LAK on r2SCAN geometries run on a-In-Ga-O (cation ratio In:Ga = 1:2), O atom (neighbours Ga at 1.85 Å (which has 4 O), Ga at 1.88 Å (4 O), Ga at 1.97 Å (5 O); 2.89 Å from the defect) at interstitial H (charge -1; as H on metal; nearest metals Ga at 1.7 Å, In at 1.9 Å, Ga at 3.0 Å, Ga at 3.3 Å and In at 3.3 Å) (remark: such values missed their lab check; a learned potential made the glass; usually not the lowest form at this charge) finished: ¹⁷O QCC (C_Q) = 5.34 MHz, ηQ = 0.63